{"compound": "InN", "space_group": "P63mc", "system": "S on N's site at the I1 stacking fault on (0001), charge +1", "method": "HSE06 on r²SCAN geometries", "remark": "not checked against measurements", "dopant segregation energy at the site closest to the fault plane, taken from the side of the polar fault with the lower dopant energy, negative values meaning segregation is favored [eV]": 0.006, "minimum segregation energy over sites near the planar fault, for the side of the polar fault on which the defect has the lower energy, negative if bound to the fault [eV]": -0.034}
{"compound": "amorphous mixed oxide of indium, gallium and zinc in the atomic proportions 1:3:2", "system": "O atom (bonded to 2 Ga and 2 Zn; 3.01 Å from the defect) at interstitial H (charge -1; as a hydroxyl; nearest metals Zn at 2.4 Å, In at 2.7 Å, In at 2.8 Å, Ga at 2.8 Å and Ga at 3.0 Å)", "method": "DFT-r2SCAN", "remark": "not checked against measurements; a learned potential made the glass; it may ionize in a larger cell; metals trap two of the electrons, and in HSE06 such forms are almost never as stable as charge +1; without the cell's charged background, about 0.2 eV higher per unit of positive charge; with the core hole its sign may differ", "O 1s binding energy shift without final-state effects, relative to the O average in the defect-free film [eV]": 0.26, "O 1s binding energy shift without final-state effects, relative to the same atom in the absence of the defect [eV]": 0.13}
{"compound": "the gas-phase dissociation BHBr2 → BHBr + Br", "method": "ωB97M-V//ωB97X-D3(BJ)", "remark": "not checked against measurements", "BDE(0 K) [eV]": 4.40}
{"compound": "ZnF2(110) surface", "system": "reaction Zn(hfac)* + F* → Zn vacancy + ZnF(hfac)(g) at a top Zn atom (originally bonded to 5 F), 1.65 nm² cell", "method": "rev-vdW-DF2//r²SCAN+rVV10", "remark": "not checked against measurements", "desorption energy (E_des) of the etch product [eV]": 3.00}
{"compound": "otherwise H-terminated Si(001)-(2×1)", "system": "reaction SiH3Cl(g) → SiH3* + Cl* (dissociative adsorption) at the two atoms of one dimer (bare Ge and bare Ge), 2.36 nm² cell", "method": "r²SCAN+rVV10", "remark": "not checked against measurements", "binding energy before reaction (negative if bound) [eV]": -0.42, "reaction energy with the separated reactants as the zero of energy, to the product [eV]": -1.72}
{"compound": "gaseous TaMe", "system": "name: methyltantalum", "method": "ωB97M-V//ωB97X-D3(BJ)", "2S+1 (ground state)": 3}
{"compound": "reaction 1/2 NiSi(s) + SiH2I2(g) → 1/2 NiSi2(s) + 1/2 SiI4(g) + H2(g)", "method": "optB88-vdW//rev-vdW-DF2", "remark": "not checked against measurements", "reaction energy (electronic) [eV]": -0.04, "reaction free energy at 200 °C with each gas at 1 bar [eV]": -0.22, "reaction free energy at 300 °C with each gas at 1 bar [eV]": -0.26, "reaction free energy at 400 °C with each gas at 1 bar [eV]": -0.29}
{"compound": "diamond-cubic Ge", "space_group": "Fd-3m", "system": "interstitial B, charge +1", "method": "DFT-PBEsol", "remark": "from a small supercell, whose images affect the defect strongly", "nearest-neighbor B–Ge distance [Å]": 2.15, "interatomic distance r_B–Ge (2nd nearest Ge) [Å]": 2.24, "d(B–Ge) for the 3rd–5th nearest Ge atoms [Å]": 2.30}
{"compound": "β-Ga2O3", "space_group": "C2/m, #12", "system": "N_O–Si_Ga pair, in its lowest form at each charge", "method": "DD-r²SCAN", "remark": "the pair may not be bound; not checked against measurements", "charge-state +1 relaxation volume, Fermi level pinned to the valence band edge [Å³]": -2.4, "V_rel (q = +1, EF = CBM) [Å³]": 4.8}
{"compound": "elementary step C2H4* + O* → CH2CH* + OH* on Ru(10-15)", "method": "harmonic transition-state theory on rev-vdW-DF2", "remark": "this method missed its lab check on barriers", "common logarithm of the rate constant of the forward reaction in s⁻¹ per site, at 200 °C and unit coverages": -3.6, "common logarithm of the rate constant of the forward reaction in s⁻¹ per site, at 300 °C and unit coverages": -0.7, "common logarithm of the rate constant of the forward reaction in s⁻¹ per site, at 400 °C and unit coverages": 1.4, "common logarithm of the rate constant of the back reaction in s⁻¹ per site, at 300 °C and unit coverages": 1.3}
{"compound": "diamond cubic Si", "system": "Mn_Si, charge +1, spin 1, about Td symmetry, nucleus: Si with 4 Si at 2.35 to 2.36 Å, 3.88 Å from the atom with the most spin, mean of 12 alike", "method": "DFT-HSE06", "remark": "may be spin-contaminated; the isotropic part lacks core polarization", "²⁹Si HFC Axx (principal value of smallest magnitude) [MHz]": -4.38, "²⁹Si hyperfine parameter A2 (principal values ordered by magnitude) [MHz]": -6.46, "largest-magnitude principal value of the ²⁹Si hyperfine tensor [MHz]": -6.79}
{"compound": "fluorine-passivated α-Al2O3(0001) with 15.3 fluorine atoms per nm²", "system": "reaction Al* + F* + Sn(acac)2(g) → Al(acac)* + SnF(acac)(g) at a top Al atom (originally bonded to 3 O and 3 F), 1.37 nm² cell", "method": "rev-vdW-DF2//r²SCAN+rVV10", "remark": "not checked against measurements", "ΔE_rxn for the ligand-uptake step [eV]": 1.36}
{"compound": "bare Co(0001)", "system": "bis(ethylcyclopentadienyl)ruthenium adsorbed on a full inhibitor layer of 3-hexyne (bound by hexyne → C6H9* + ½ H2; 3.4 per nm²), less one molecule per cell,, 1.47 nm² cell", "method": "transition-state theory on rev-vdW-DF2//r²SCAN+rVV10", "remark": "not checked against measurements; with estimated vibrations", "Arrhenius parameter Ea of molecular desorption at 250 °C [eV]": 0.61, "lg(k_des/s⁻¹), molecular desorption, T = 150 °C": 11.0, "lg(k_des/s⁻¹), molecular desorption, T = 250 °C": 12.4}
{"compound": "amorphous In-Zn-O with In:Zn = 1:5", "system": "O atom (neighbours Zn at 1.90 Å (which has 4 O), Zn at 1.93 Å (4 O), In at 2.04 Å (4 O); 2.77 Å from the defect) at an O vacancy holding two H (charge 0; as two H on metals; the missing O was bonded to 3 In; nearest metals In at 2.0 Å, In at 2.3 Å, In at 2.8 Å, Zn at 3.5 Å and Zn at 3.6 Å)", "method": "DFT-r2SCAN", "remark": "not checked against measurements; a learned potential made the glass; with the core hole its sign may differ", "O 1s binding energy shift without final-state effects, relative to the O average in the defect-free film [eV]": -0.25, "O 1s binding energy shift without final-state effects, relative to the same atom in the absence of the defect [eV]": 0.32}
{"compound": "sphalerite-type AlN with Gd occupying 4.17% of the cation sublattice", "system": "stress-free, one quasi-random Al46Gd2N48 cell", "method": "DFT-PBEsol", "remark": "not checked against measurements", "cell length a [Å]": 4.415}
{"compound": "HfO2", "space_group": "Pca2_1, #29", "system": "Ag_i diffusion, path: the lowest for long-range travel along one line, charge 0", "method": "DFT-PBEsol", "remark": "a rival form or path lies close; not checked against measurements", "migration volume (positive if pressure raises the barrier) [Å³]": 2.4}
{"compound": "gaseous TaHF", "system": "name: fluorohydridotantalum", "method": "ωB97X-D3(BJ)", "remark": "a ground state's spin is unsure", "harmonic frequency 1 of 3 (lowest to highest) [cm^-1]": 386, "harmonic frequency 2 of 3 (lowest to highest) [cm^-1]": 662, "harmonic frequency 3 of 3 (lowest to highest) [cm^-1]": 1781}
{"compound": "bare TiN(100)", "system": "reaction Mo(PhEt)2 → Mo(PhEt)* + PhEt* (Mo(PhEt)2 = bis(ethylbenzene)molybdenum) at a full inhibitor layer of ethanol (bound by EtOH → C2H5O* + ½ H2; 6.7 per nm²), less one molecule per cell,, 1.78 nm² cell, gas at 10 Pa", "method": "transition-state theory on optB88-vdW//r²SCAN+rVV10", "remark": "not checked against measurements; from a constrained structure, not a true saddle; with estimated vibrations", "decadic logarithm of the rate coefficient in s⁻¹ for reaction out of the adsorbed state at 250 °C": -20.5}
{"compound": "clean Pt(111) surface", "system": "tetrakis(dimethylamido)hafnium adsorbed on a full inhibitor layer of 3-hexyne (bound by hexyne → C6H9* + ½ H2; 3.0 per nm²), 1.67 nm² cell", "method": "transition-state theory on optB88-vdW//r²SCAN+rVV10", "remark": "not checked against measurements; with estimated vibrations", "Arrhenius parameter Ea of molecular desorption at 250 °C [eV]": 0.84, "lg(k_des/s⁻¹), molecular desorption, T = 150 °C": 9.0, "lg(k_des/s⁻¹), molecular desorption, T = 250 °C": 11.0, "lg(k_des/s⁻¹), molecular desorption, T = 350 °C": 12.3}
{"compound": "Li2PtSb", "space_group": "F-43m", "system": "r2SCAN structure", "method": "r²SCAN + SOC + Boltzmann transport with a constant mean free path", "remark": "the same calculation in r2SCAN missed its lab check", "ordinary RH at 295 K (low-field limit, negative if electron-like) [×10⁻¹⁰ m³/C]": 2.80}
{"compound": "Ti3SiC2", "space_group": "P63/mmc", "system": "Co migration by the vacancy mechanism, on Si's site, paired with a vacancy of Si", "method": "optB86b-vdW on r²SCAN geometries", "remark": "the same calculation in r2SCAN missed its lab check; a lower path may be missing", "activation energy of diffusion at a fixed vacancy concentration [eV]": 0.73}
{"compound": "amorphous Si3N4 with surface densities of 4.3 NH2 and 4.3 NH per nm²", "system": "bis(ethylcyclopentadienyl)ruthenium adsorbed on a full inhibitor layer of 1,2,4-triazole (bound by triazole + NH2* → C2H2N3* + NH3; 3.4 per nm²), 1.16 nm² cell, gas at 10 Pa", "method": "transition-state theory on HSE06-D3(BJ)//r²SCAN+rVV10", "remark": "not checked against measurements; one patch of a glass that a learned potential made; the slab has a lower form; with estimated vibrations", "lg θeq for molecular adsorption at 250 °C, with no reactions considered": -6.1}
{"compound": "Si3Ge (P-4m2) with Te on 2.08% of the Ge sites (2.5×10²⁰ cm⁻³)", "system": "ordered alloy, periodic array of neutral dopants, at the undoped r2SCAN lattice, no spin-orbit coupling", "method": "LAK on r²SCAN geometries", "remark": "not checked against measurements; its carriers are neither clearly free nor bound", "host-core-aligned shift of the valence band maximum (VBM) with doping [eV]": -0.022, "Bloch spectral weight of the VB edge [%]": 98, "projection of the VBM state onto Te [%]": 0.5}
{"compound": "clean W(110) surface", "system": "MoCl5 adsorbed on a full inhibitor layer of diethyl disulfide (bound by Et2S2 → 2 C2H5S*; 2.7 per nm²), less one molecule per cell,, 1.48 nm² cell", "method": "optB88-vdW//r²SCAN+rVV10", "remark": "not checked against measurements; the inhibitors move aside, over an unknown barrier", "adsorption energy for molecular (undissociated) adsorption, negative if favorable [eV]": -6.15}